Calculated properties

formula	symmetry	system	functional	remark	result
La2Pd2Au3	C2/m	neutral Pd vacancy, 28-atom cell	r²SCAN+D3(BJ)	-	D(E) averaged from about 0.4 eV below to about 0.4 eV above EF 0.479 states/eV per atom
TiFeP (titanium iron phosphide)	Pnma	-	optB88-vdW	-	D(E) averaged from about 0.4 eV below to about 0.4 eV above EF 0.725 states/eV per atom
Zr3SnN (zirconium tin nitride)	Cmcm	Ti_Sn center, 1 in 6	HSE06	-	D(E) averaged from about 0.4 eV below to about 0.4 eV above EF 0.429 states/eV per atom
FeCoB2 (iron cobalt boride)	Amm2	-	r2SCAN	doubtful	D(E) averaged from about 0.4 eV below to about 0.4 eV above EF 0.424 states/eV per atom; spin polarization around the Fermi energy 10.12 %; highest spin magnetic moment among all atomic sites 1.329 μ_B; energy of mixing ΔE_mix (reference states: FeB and CoB, both in space group Cmcm) 34.39 meV/atom
Mg-Hf-Au compound Mg3HfAu4	P4/mmm	-	HSE06	-	D(E) averaged from about 0.4 eV below to about 0.4 eV above EF 0.381 states/eV per atom
Sc-In-Al compound Sc6InAl5	C2/m	-	HSE06	-	D(E) averaged from about 0.4 eV below to about 0.4 eV above EF 0.356 states/eV per atom
Pt-Ag-Zn compound Pt3AgZn2	P4/mmm	Va_Ag⁰ center, 24-atom cell	PBEsol	-	D(E) averaged from about 0.4 eV below to about 0.4 eV above EF 0.346 states/eV per atom
fluorite-type Sn2Pt	Fm-3m	W_Pt center, 1 in 8	PBEsol	-	D(E) averaged from about 0.4 eV below to about 0.4 eV above EF 0.429 states/eV per atom
HfZrVTe6	Cm	-	LDA	-	D(E) averaged from about 0.4 eV below to about 0.4 eV above EF 0.555 states/eV per atom; spin polarization around the Fermi energy 53.30 %; highest spin magnetic moment among all atomic sites 1.763 μ_B
Nb5CuO6 (niobium copper oxide)	Cm	close pair	PBEsol	-	D(E) averaged from about 0.4 eV below to about 0.4 eV above EF 0.344 states/eV per atom; pair interaction energy E_int (negative values indicate attraction) -0.238 eV
Ti6IrGe2 (titanium iridium germanide)	P-62m	Va_Ti⁰ center (13-fold site), 27-atom cell	r²SCAN+D3(BJ)	-	D(E) averaged from about 0.4 eV below to about 0.4 eV above EF 0.996 states/eV per atom
MgPdNiO4	Imma	Pt substituting for Pd, 1 in 4	PBEsol	-	D(E) averaged from about 0.4 eV below to about 0.4 eV above EF 0.340 states/eV per atom; spin polarization around the Fermi energy 34.72 %; M_tot per cell 7.311 μ_B; highest spin magnetic moment among all atomic sites 1.418 μ_B
W5MoN6 (tungsten molybdenum nitride)	P3m1	Va_N⁰ center (site 2 of 6), 48-atom cell	PBEsol	-	D(E) averaged from about 0.4 eV below to about 0.4 eV above EF 0.659 states/eV per atom
Cu-In-Sn compound Cu2InSn	Pmc21	-	HSEsol+SOC	-	D(E) averaged from about 0.4 eV below to about 0.4 eV above EF 0.276 states/eV per atom
MnGaGe (manganese gallium germanide)	P4/nmm	Ta_Ge center, 1 in 8	r2SCAN	-	D(E) averaged from about 0.4 eV below to about 0.4 eV above EF 0.463 states/eV per atom; spin polarization around the Fermi energy -21.89 %; M_tot per cell 23.94 μ_B; highest spin magnetic moment among all atomic sites 3.520 μ_B
ScHf5N6 (scandium hafnium nitride)	C2/m	Va_Hf⁰ center (site 3 of 3), 36-atom cell	SCAN+rVV10	-	D(E) averaged from about 0.4 eV below to about 0.4 eV above EF 0.209 states/eV per atom